| Compound | Symmetry | System | Functional | Remark | Result |
|---|---|---|---|---|---|
| wurtzite aluminum nitride | - | complex of a native N interstitial and a native N interstitial, charge -2, atom: N with 4 Al at 1.81 to 2.15 Å, 2.4 Å from the defect | PBEsol ΔSCF on r²SCAN geometries | such values missed their lab check | ΔEB(N 1s) relative to the perfect crystal -1.71 eV |
| monoclinic zirconia | P2_1/c | C substitutional on O, charge -1, spin 1/2, on the O site with 4 Zr at a mean 2.21 Å, about C1 symmetry, nucleus: Zr with 6 O at 2.05 to 2.31 Å and 1 C at 2.28 Å, 2.28 Å from the atom with the most spin | r²SCAN on HSE06 geometries | this charge is never the stable one; the isotropic part lacks core polarization; in a test radical the isotropic part was over 25% off the all-electron value | Zr-91 spin-dipolar hyperfine constant A_dip (A∥ = A_iso + 2A_dip) -18.3 MHz |
| hydroxylated (-111) surface of monoclinic HfO2 with 2.3 terminal and 2.3 bridging OH groups per nm² | - | I atom (in HHfI2O; bonded to Hf, and to Hf of the surface; accepting an H bond from O) of the adsorbed product of the step O-HfI3* + H2O → O-HfI2(OH)* + HI (earlier: HfI4 binds at O-H and loses I as HI), surface coverage 0.76 nm⁻² | HSE06 ΔSCF on r²SCAN+rVV10 geometries | not checked against measurements; the product may have lower forms | I 3d5/2 core-level shift with respect to Hf-bound I in gaseous HfI4 -2.04 eV |
| InAs (F-43m) with C replacing 3.7% of the In atoms (6.6×10²⁰ cm⁻³) | - | neutral dopants in a periodic supercell, lattice constants fixed at the undoped r2SCAN+rVV10 values, without SOC | HSE06 on r²SCAN geometries | not checked against measurements; its carriers are neither clearly free nor bound | ΔEV on doping (host-core aligned) -0.028 eV; retained spectral weight at the valence band maximum (VBM) 94 %; C share of the VB edge 0.3 % |
| fluorine substituting for oxygen in amorphous indium gallium zinc oxide (In:Ga:Zn = 2:1:3) | - | - | HSE | a learned potential made the glass; not checked against measurements | width (standard deviation) of the distribution over sites of V_O filling energies (from half a molecule of F2, charge going from 0 to +1, EF = E_CBM) 0.48 eV |
| W(110) (clean surface) | - | reaction ZrCp(NMe2)3 → C11H22N3Zr* + H* (by C-H scission; ZrCp(NMe2)3 = (cyclopentadienyl)tris(dimethylamido)zirconium) at a full inhibitor layer of aniline (bound by aniline → C6H6N* + ½ H2; 2.0 per nm²), slab cell with a surface area of 1.48 nm² | r²SCAN+rVV10 | not checked against measurements; its electronic state is in doubt | Ea from the adsorbed state 0.58 eV |
| (111) intrinsic stacking fault in a random fcc Ag0.917Zn0.083 alloy | - | no segregation | PBEsol on r²SCAN geometries | the same calculation in r2SCAN missed its lab check | γSF 15.7 mJ/m² |
| the reaction SiH2OC(CH3)(CHC(CH3)(O))* → acac* + SiH2* on Co/Si-terminated CoSi(100) | - | acac: acetylacetonate | r²SCAN+rVV10//rev-vdW-DF2 | not checked against measurements; the slab's lower magnetic state isn't used | energy change of the surface reaction, each species adsorbed on its own 0.54 eV |